Computed values

## Ni5Fe4Te4 in I4/m
r²SCAN results
cell volume per atom: 17.2 A^3/atom

## CsMgBeAl7V2O18 in R3m
r²SCAN results
net spin moment: 0.00 Bohr magnetons per atom

## Y2WN4 in Pnma
HSE results
cell volume per atom: 15.3 A^3/atom

## DyUO4 in Fd-3m
r²SCAN results
modulus of rigidity (G): 80 GPa
elastic modulus (E): 212 GPa

## Cd4(SH)S3Cl in P21/m, (001) surface
band alignment in G0W0 (on r²SCAN's bands) results
G0W0 ionization potential: 7.25 eV
EA (G0W0, most stable surface): 4.30 eV

## CrZr6Br12 in R-3, (10-11) surface, no spin
r²SCAN results
γ_surf: 0.07 J/m²

## TlPbCdIn5(OH)16F8 in P-1
HSE06+D3 results
theoretical density: 4.99 g/cm^3

## AgPSe in Pnma, (211)-oriented surface
r²SCAN results
γ_surf: 0.32 J/m²

## Hf4TiN5 in I4/m, (100) surface
r²SCAN results
work function: 2.73 eV

## NaOH·H2O in Pca2_1
r²SCAN+rVV10 results
cell volume per atom: 8.6 A^3/atom

## MgIr3O6 in P21, (110) surface
r²SCAN results
γ_surf: 1.69 J/m²

## K8Tl3Zn2F15 in I4mm
r²SCAN results
E_form: -2.65 eV/atom

## B1 barium oxide, (100)-oriented surface
r²SCAN+rVV10 results
γ_surf: 0.53 J/m²

## SrNbO3 in P-1
r²SCAN results
B0: 117 GPa

## silicon carbide (SiC) in Pnnm, (010)-oriented surface
r²SCAN results
γ_surf: 3.21 J/m²
experimental value: SiC (phase not stated): mean surface energy 2.8 J/m² (ceramic)

## Rb8PbSn3Te12 in C2
HSE06+D3 results
theoretical bandgap energy: 1.37 eV

## SrBiO3 in P42/n
HSE results
theoretical direct gap Eg^dir: 2.01 eV

## nickel aluminate (NiAl2O4) in Pnma
r²SCAN+U results
maximum local magnetic moment: 1.70 μ_B
spontaneous magnetization: 0.00 T
lowest energy among non-FM spin configurations, referenced to FM: -10 meV per magnetic atom

## In3Te2 in P-3m1
RPBE results
remark: on (0001)
zero-charge potential calculated with the RPBE functional: 0.20 V
EDL capacitance calculated with the RPBE functional: 13.2 μF/cm²

## HfTa2Co2CuInSnGe in P3m1, (11-20)-oriented surface, non-spin-polarized
r²SCAN results
work function: 4.30 eV

## 3R-zirconium dichloride in R3m
r²SCAN+rVV10 results
E_form: -2.04 eV/atom
experimental value: ZrCl2 (phase not stated): formation enthalpy -502 kJ/mol (298.15 K)

## As2S9 in R32
r²SCAN results
net spin moment: 0.00 Bohr magnetons per atom

## TmV17B36 in Pmmm
r²SCAN results
remark: 4f moments left out; the magnetic order is undecided
maximum local magnetic moment: 1.11 μ_B
spontaneous magnetization: 0.03 T
absolute value of the spin polarization at EF: 5 %

## NiCu2Be2 in P4/mbm
r²SCAN results
cell volume per atom: 9.7 A^3/atom

## Rh4GaGeAs2 in Pm, (011)-oriented surface
RPBE results
RPBE-calculated hydrogen adsorption energy ΔE_H*: -0.14 eV

## SmYO2Br2 in Pmma
r²SCAN results
modulus of rigidity (G): 23 GPa
elastic modulus (E): 56 GPa

## Hf3NiPt2InSnSb in Imm2, neutral vacancy on the nickel sublattice, Ni-rich chemical potentials
GGA-PBEsol results
formation energy E_f: 2.80 eV

## TaSi4N7 in P6_3mc
r²SCAN results
B0: 244 GPa

## chalcopyrite MgSnAs2, hydrogen interstitial defect
r²SCAN results
remark: may include the filling of a band
E_bind (single H interstitial): -1.50 eV

## Cu2CdGeSe2S2 in C2
r²SCAN+rVV10 results
modulus of rigidity (G): 27 GPa
elastic modulus (E): 71 GPa

## monoclinic bismuth titanate, sodium interstitial defect
the study of a defect (r²SCAN, against HSE06's band edges, with one trapped carrier's self-interaction removed) results
defect formation energy at mid-gap under the most favorable growth conditions: 1.44 eV
formation energy of interstitial Na at mid-gap, referenced to elemental Na: -0.41 eV

## Sr2GaS3 in C2/m
r²SCAN+rVV10 results
B0: 46 GPa